Calculated properties

gas-phase dissociative electron attachment e⁻ + AlMe2(NMe2) → AlMe2⁻ + NMe2 by r2SCAN-D4//ωB97X-D3(BJ) (remark: not checked against measurements) -> thermodynamic threshold energy at 0 K 3.06 eV
initially bare Ir(111), after adsorbing 23.6 F per nm², reaction HF(g) → F(surface) + 1/2 H2(g), 0.76 nm² cell by RPBE//r2SCAN+rVV10 (remark: r2SCAN+rVV10 missed its lab check; a rebuilt layer, which a real surface needn't reach) -> ΔEr averaged over coverage from 0 to this value 0.86 eV
β-Si3N4 (space group No. 176), pair made of carbon substituting for nitrogen and carbon substituting for silicon, charge 0, spin 1/2, on the N site with 3 Si at a mean 1.73 Å, about Cs symmetry, nucleus: Si with 4 N at 1.72 to 1.77 Å, 4.03 Å from the atom with the most spin, mean of 2 alike by HSE06 -> Voronoi spin population of the atom 0.003 electrons, integrated p spin density inside the atomic PAW sphere 0.001 electrons
non-crystalline AlN, reaction Al-N + HF → Al-F + H-N of one molecule with one Al-N bond, at one 1.86 Å bond picked for a low product, with the attacked Al bonded to 4 N, and the leaving N to 4 Al at angles of 94°, 101° and 139° to the bond by r2SCAN+rVV10 (remark: this method missed its lab check on reaction energies; a learned potential made the glass; other bonds change too; the search is unsure in glasses with a metal; the molecule falls apart with no barrier; the attacked bond doesn't fully break) -> reaction energy relative to the gas-phase molecule and the pristine glass (negative = exothermic) -2.73 eV
gaseous GeCl2(NH2), name: amidodichlorogermanium by r2SCAN-D4//ωB97X-D3(BJ) (remark: not checked against measurements) -> vertical ionization potential 8.75 eV, ionization energy (adiabatic) 7.81 eV, vertical electron affinity (VEA) 1.92 eV, adiabatic electron affinity 2.94 eV, VDE of the anion 3.80 eV
non-crystalline Y2Si2O7, reaction Y-O + HF → Y-F + H-O of one molecule with one Y-O bond, at one 2.19 Å bond picked as typical, with the attacked Y bonded to 7 O, and the leaving O to 1 Si and 2 Y at angles of 97° and 123° to the bond by r2SCAN on r2SCAN+rVV10 geometries (remark: the same calculation in r2SCAN+rVV10 missed its lab check on reaction energies; a learned potential made the glass; other bonds change too; the search is unsure in glasses with a metal; the molecule falls apart with no barrier; the attacked bond doesn't fully break) -> reaction energy relative to the gas-phase molecule and the pristine glass (negative = exothermic) -0.40 eV
amorphous InGaZnO4 (a-InGaZnO4), Ga atom (bonded to 4 O; 2.37 Å from the defect) at interstitial H (charge -1; as a hydroxyl; nearest metals Ga at 2.4 Å, Ga at 2.5 Å, Ga at 2.7 Å, In at 2.8 Å and Ga at 2.9 Å) by HSE06 on r2SCAN geometries (remark: such values missed their lab check; a learned potential made the glass; it may ionize in a larger cell; metals trap two of the electrons, and in HSE06 such forms are almost never as stable as charge +1) -> nuclear quadrupole coupling constant C_Q of ⁷¹Ga 16.9 MHz
CuCl2(001) slab, reaction Cu* + PMe3(g) → Cu(PMe3)* at a top Cu atom (originally bonded to 4 Cl), 1.67 nm² cell by rev-vdW-DF2//r2SCAN+rVV10 (remark: not checked against measurements; a lower magnetic state may exist; a state may be metastable; its electronic state is in doubt) -> ΔE of ligand uptake -1.29 eV
the gas-phase dissociative ionization e⁻ + Ir(allyl)(CO) → Ir(allyl) + CO⁺ + 2 e⁻ by CCSD(T)//ωB97X-D3(BJ) (remark: not checked against measurements) -> thermodynamic threshold energy at 0 K 16.45 eV
LuPdGa (space group No. 62), r2SCAN structure, axes b < a < c by r2SCAN + Boltzmann transport with a constant mean free path (remark: this method missed its lab check; a component's sign depends on the scattering that is assumed; may not be converged; the bands' parts of the mean Hall coefficient nearly cancel, so unequal scattering could change even its sign; so anisotropic that a polycrystal's value can lie far from the mean) -> 295 K ordinary Hall coeff. (low field, B along a, − for electrons, + for holes) 0.788 ×10⁻¹⁰ m³/C, weak-field ordinary Hall coefficient at 295 K with the magnetic field along the b axis -0.102 ×10⁻¹⁰ m³/C, weak-field ordinary Hall constant at 295 K for a c-axis field (positive if hole-like) -0.352 ×10⁻¹⁰ m³/C, ordinary ⟨RH⟩ (295 K, B → 0, orientation average) 0.111 ×10⁻¹⁰ m³/C
the reaction NH3* + I* → NH2* + HI* on Al-terminated Al3Ta(110) by harmonic transition-state theory on r2SCAN+rVV10//rev-vdW-DF2 (remark: the same calculation in rev-vdW-DF2 missed its lab check on barriers) -> log₁₀(k_−1/s⁻¹), reverse step, per site with θ = 1 for each reacting adsorbate, T = 300 °C 9.9
gaseous WHCl3, name: trichlorohydridotungsten by ωB97X-D3(BJ) -> energy of zero-point vibrations 0.282 eV, lowest normal-mode frequency (harmonic) 88 cm^-1, highest harmonic vibrational frequency 2118 cm^-1
W (space group No. 229), interstitial chlorine, most stable site, Cl next to 4 W by r2SCAN -> Bader charge on Cl -1.05 e, volume of the Cl atom's Bader basin 12.3 Å³
amorphous mixed oxide of indium, gallium and zinc in the atomic proportions 2:1:2, O atom (bonded to 2 In and 1 Zn at 1.96 to 2.08 Å), defect-free, quenched sample 4 by r2SCAN with semicore states (remark: such values missed their lab check; a learned potential made the glass) -> ¹⁷O quadrupole coupling C_Q (eQV_zz/h) 5.85 MHz
amorphous SiO2 with 4.1 OH per nm², reaction OH* + MeSO3H → O3SMe* + H2O (surface group's replacement), 1.45 nm² cell by rev-vdW-DF2//r2SCAN+rVV10 (remark: not checked against measurements; one patch of a glass that a learned potential made) -> activation energy from the adsorbed state 0.91 eV, saddle-point energy relative to the separated reactants -0.16 eV, Eb,rev referenced to the adsorbed products 0.73 eV
Mo self-diffusion along the coincidence interface of Mo(110) with bcc Ta(110), matched at 9:8 surface cells, rotated by 19.5°, Ta strained by 1.1% and 1.1% by r2SCAN (remark: this method missed its lab check; an idealized interface; metastable, as the host can rebuild around the defect; the defect probably lies lower away from the interface; an atom of the conductor has entered the other material) -> activation energy in the easiest direction minus the bulk value 0.34 eV
amorphous mixed oxide of indium, gallium and zinc in the atomic proportions 2:1:1, O atom (bonded to 3 In and 1 Zn; 3.31 Å from the defect) at an O vacancy holding one H (charge -1; as H on metal; the missing O was bonded to 3 In and 1 Zn; nearest metals Zn at 1.8 Å, In at 2.2 Å, In at 2.7 Å, In at 2.8 Å and In at 3.4 Å) by HSE06 on r2SCAN geometries (remark: such values missed their lab check; a learned potential made the glass; it may ionize in a larger cell; metals trap two of the electrons, and in HSE06 such forms are almost never as stable as charge +1; the sign means little, as η is near 1) -> ¹⁷O quadrupole coupling C_Q (eQV_zz/h) -3.24 MHz
H_i in a-In-Ga-Zn-O (In:Ga:Zn = 1:4:1), Fermi level at the conduction band minimum, against ½H2 by HSE06 (relaxed in HSE06) (remark: a learned potential made the glass; not checked against measurements; some of its traps are shallow in r2SCAN, and may ionise in a larger cell) -> standard deviation of the formation energy over sites, charge state -1 0.33 eV
6-atom Mo cluster on hydroxylated monoclinic HfO2(-111), with 2.3 terminal OH and 2.3 bridging OH per nm², lowest heaped or upright form by r2SCAN+rVV10 -> minimum Mo-Mo interatomic distance in the cluster 2.24 Å, nearest-neighbour distance to surface O 2.07 Å, cluster net charge from Bader analysis 0.56 e, net spin magnetisation of the cluster by Hirshfeld partitioning 0.0 μB, binding energy of the cluster to the surface, relative to the free cluster in the same frozen geometry (positive if bound) 6.32 eV
α-Al2O3 (space group No. 167), interstitial gold by r2SCAN (remark: the spin is unsure; a lower state may be missing) -> number of unpaired electrons (q = -1) 0.0
vacuum-separated Hf0.5Zr0.5O2 (110) slab containing 8 cation layers and constructed from the monoclinic structure (space group P21/c), Hf and Zr in alternate planes, with 3 H2O taken up on each face per 38 Å² cell by r2SCAN on r2SCAN+rVV10 geometries (remark: the same calculation in r2SCAN+rVV10 missed its lab check) -> specific surface energy (mean of both faces, relative to the crystal and free H2O at 0 K) -0.32 J m-2, average adsorption energy E_ads per H2O molecule, referenced to the clean slab (negative if favourable) -1.505 eV
RbAgF3 (space group No. 140), r2SCAN structure by HSE06 + Boltzmann transport with a constant mean free path (remark: the same calculation in r2SCAN missed its lab check; the mean Hall coefficient's sign depends on the scattering that is assumed) -> 295 K ordinary Hall coeff. (low field, B along a, − for electrons, + for holes) -9.38 ×10⁻¹⁰ m³/C, weak-field ordinary Hall constant at 295 K for a c-axis field (positive if hole-like) 8.60 ×10⁻¹⁰ m³/C, ordinary ⟨RH⟩ (295 K, B → 0, orientation average) -3.39 ×10⁻¹⁰ m³/C
gaseous BCl(OtBu), name: (tert-butoxo)chloroboron by binary-encounter-Bethe (BEB) theory on Hartree-Fock orbitals with an ωB97M-V threshold (remark: not checked against measurements) -> total electron-impact ionization cross section Q_ion(50 eV) 14.9 Å², total electron-impact ionization cross section Q_ion(70 eV) 16.1 Å², total electron-impact ionization cross section Q_ion(100 eV) 15.8 Å², total electron-impact ionization cross section Q_ion(200 eV) 12.7 Å², total electron-impact ionization cross section Q_ion(500 eV) 7.48 Å², total electron-impact ionization cross section Q_ion(1000 eV) 4.55 Å²
LiF(100), reaction Li* + F* + HI(g) → Li vacancy + LiI(g) + HF(g) at a top Li atom (originally bonded to 5 F), 1.18 nm² cell by HSE06-D3(BJ)//r2SCAN+rVV10 (remark: r2SCAN+rVV10 missed its lab check on which materials etch) -> energy of the overall reaction per atom removed 3.64 eV
amorphous mixed oxide of indium, gallium and zinc in the atomic proportions 1:1:2, Zn atom (bonded to 4 O; 3.29 Å from the defect) at an O vacancy (charge 0; the missing O was bonded to 2 In and 2 Zn; nearest metals Zn at 1.7 Å, In at 2.2 Å, In at 2.6 Å, Zn at 3.0 Å and Ga at 3.1 Å) by HSE06 on r2SCAN geometries (remark: such values missed their lab check; a learned potential made the glass) -> ⁶⁷Zn C_Q -25.0 MHz
the gas-phase reaction Pt(acac)2 + HF → PtF(acac) + Hacac, acac: acetylacetonato by PBE0-D3(BJ) (remark: not checked against measurements) -> heat of reaction at 298 K (ΔH, negative if exothermic) 191.9 kJ mol⁻¹, ΔS(298 K, 1 bar) for the reaction 83 J/(mol K)
solid C8H20GeN2O2 (SMILES CN(C)CC[O][Ge][O]CCN(C)C), molecular crystal, space group P212121, 8 formula units per primitive cell by PBE0-D4//rev-vdW-DF2 (remark: the same calculation in rev-vdW-DF2 missed its lab check on differences between like compounds) -> static sublimation energy without vibrational contributions 85.3 kJ mol⁻¹, heat of sublimation at 298 K (approximated as static energy − 2RT) 80.3 kJ mol⁻¹, D4 contribution to ΔE_sub (static) 85.7 kJ mol⁻¹
clean Ge(001)-2×1, band of the twist of SiH2 bonded to Ge and Si (mixed with the rock of SiH3 bonded to Si; wag of SiH2 bonded to Ge and Si; one mode per cell) at the reacting site after the step Si2H6(g) → Si2H5* + H* (at neighbouring atoms of two dimers in one row (bare Ge and bare Ge)), 2.6 nm² cell by PBEsol (remark: not checked against measurements; the product may have lower forms) -> IR intensity per cell from the dynamic dipole normal to the surface 0.9 km/mol
the reaction Ru(cymene)(chd)* → Ru(cymene)* + chd* on Ru(10-15), chd: 1,3-cyclohexadiene, cymene: p-cymene by optB88-vdW//rev-vdW-DF2 (remark: the same calculation in rev-vdW-DF2 missed its lab check) -> Ea from the adsorbed reactant 0.39 eV, ETS − E(gas-phase reactant) -5.12 eV
reaction cyclo[CH2CHCHCHCHCH]* → C6H6* + H* on Si-terminated Mo3Si(110) by RPBE//rev-vdW-DF2 -> Ea from the adsorbed reactant 0.81 eV
Hf(NH3)Br4* → Hf(NH3)Br3* + Br* on Hf/N-terminated HfN(100) by harmonic transition-state theory on r2SCAN+rVV10//rev-vdW-DF2 (remark: the same calculation in rev-vdW-DF2 missed its lab check on barriers; the program warned about an electronic state) -> lg(k_fwd/s⁻¹) at 200 °C 4.9, lg(k_fwd/s⁻¹) at 300 °C 6.3, lg(k_fwd/s⁻¹) at 400 °C 7.3, log₁₀(k_−1/s⁻¹), reverse step, per site with θ = 1 for each reacting adsorbate, T = 300 °C 10.1
H-containing amorphous SiOCN (11 at.% H, simulated as Si40O40N18C10H14), one CO2 molecule, at one cell's lowest site, centred 2.89 Å from the nearest atom of the undisturbed glass, closest contact O to H 2.57 Å by r2SCAN on r2SCAN+rVV10 geometries (remark: not checked against measurements; the glass is a bond-switching model; for the intact gas, which may also react with the glass) -> ΔE_sol (free gas → dissolved state, negative if exothermic) -0.23 eV